Simulation summary

r2SCAN+DMFT at 600 K with a fixed double counting predicts that Ni16Si7V6 G-phase (double counting: fixed, kelvin: 600) has a relative DMFT spectral weight of the magnetic ions at the poorer gap edge (taken as 0 for no gap or a gap set by a wide band) of 0.00 %.
HSE predicts that AsBaSb2 (C2) has a theoretical band-gap energy of 0.0 eV.
r²SCAN gives the (100) surface of Ni3PtN (nickel platinum nitride) (Pm-3m) an E_surf of 1.7 J/m^2.
r²SCAN gives Ag2F6SSc2 (Fd-3m) a volume of 15 Å^3/atom.
r2SCAN+rVV10 predicts that the (111) surface of half-Heusler LiMgSb (remark: may be polar) has an E_surf of 0.7 J/m^2.
r2SCAN+rVV10 gives Na4In2Te3 (R-3m) a formation energy per atom of -0.8 eV/atom.
rev-vdW-DF2 predicts that ScAl2Te4 (scandium aluminum telluride) (P6_3mc) has a ρ_calc of 4.70 g/cm^3, an energy above the convex hull of competing phases of 71 meV/atom and an electronic density of states at the Fermi level N(E_F) of 0.46 per eV per atom.
r2SCAN+rVV10 gives Cd3TeS2 (P3m1) a formation energy per atom of -0.7 eV/atom.
r2SCAN+rVV10 predicts that CaGaN (calcium gallium nitride) (P4/nmm) has a ⟨γ⟩_Wulff of 0.88 J/m^2, a proportion of the equilibrium particle surface occupied by the dominant facet type of 68 %, a flatness of the Wulff construction of 1, an elongation of the equilibrium crystal shape of 1.35, a Wulff shape sphericity Ψ of 0.82 and a formation energy of a 5 nm nanoparticle of -0.781 eV/atom.
r2SCAN+U gives FeAsO4 (Pnma) a theoretical direct gap E_g^dir of 2.82 eV.
r²SCAN gives LaIrIn (P-62m) a theoretical band-gap energy of 0.0 eV.
r²SCAN predicts that Ba4Ga8Ge15 (I-42m) has a magnetization M of 0.0 μB/atom.
r²SCAN gives La7AcZr6N14 (lanthanum actinium zirconium nitride) (R-3) a ρ_calc of 7.52 g/cm^3, an energy above the convex hull of competing phases of 47 meV/atom, a cohesive energy of 6.38 eV/atom and an electronic density of states at the Fermi level N(E_F) of 0.26 per eV per atom.
r²SCAN predicts that Ba2Rh2Cu4P5 (barium rhodium copper phosphide) (I4/mmm) has a rigidity modulus of 44 GPa and a modulus of elasticity of 112 GPa.
r²SCAN gives NdSm2Ta3O12 (P21/c) (remark: 4f moments left out) a magnetization M of 0.0 μB/atom.
r2SCAN+U gives Ag2Ru2O7 (silver ruthenium oxide) (Fd-3m) a maximum atomic magnetic moment μ_max of 1.50 Bohr magnetons, a magnetization of 0.36 T, a magnitude of the spin polarization at the Fermi level of 49 % and an energetic preference for ferromagnetism over the lowest-lying alternative ordering of 12 meV per magnetic atom.
r2SCAN+rVV10 predicts that CaAl2Se4 (calcium aluminum selenide) (I-4) has a rigidity modulus of 16 GPa and a modulus of elasticity of 41 GPa.
r2SCANh predicts that FI13Nb6 (Aea2) has a theoretical band-gap energy of 1.1 eV.
RPA, on RPBE's structures gives the (011) surface of orthorhombic platinum silicide (Pnma) (sites: 2) a RPA adsorption energy of CO of -0.15 eV.
r²SCAN gives In2AlN3 (indium aluminum nitride) (Cmc2_1) a ΔE for the lowest-energy site swap of two unlike atoms of 0.69 eV.
r2SCANh gives Ag16Ge8Hg7PdS32 (P1) a theoretical band gap including spin-orbit coupling of 1.00 eV, a ρ_calc of 5.50 g/cm^3 and an energy above the convex hull of competing phases of 18 meV/atom.
r2SCAN+rVV10 gives Cs2Hf4Ti3C14Te6Se6 (P3) a theoretical band-gap energy of 0.0 eV.
r²SCAN gives the (0001) surface of skutterudite Ge3Rh2Se3 an E_surf of 0.9 J/m^2.
r²SCAN predicts that Rh2AgSn intermetallic (Fm-3m) has a ρ_calc of 11.32 g/cm^3, a cohesive energy of 4.51 eV/atom and an electronic density of states at the Fermi level N(E_F) of 0.403 per eV per atom.